When Hf2TiZr6Ag3 (Cmmm) (+1.5% (001) biaxial strain) is calculated with PBEsol, the lowest Γ-point phonon frequency excluding acoustic modes (imaginary reported as negative) is 80.24 cm^-1.
We ran HSE06 on Al2Se2Te (Immm) and found that its lowest Γ-point phonon frequency excluding acoustic modes (imaginary reported as negative) is 29.49 cm^-1.
When TiTaZn4 (P4/mmm) (keeping the TiVZn4 lattice) is calculated with HSE06, the calculated energy gap is 0.0 eV.
We ran PBEsol on HfSe (P6_3/mmc) and found that its phonon contribution to the basal-plane electrical resistivity at 300 K is 24.53 μΩ·cm, its ρ_ph(300 K) along c is 23.69 μΩ·cm and its mean free path of electrons at 300 K is 11.48 nm.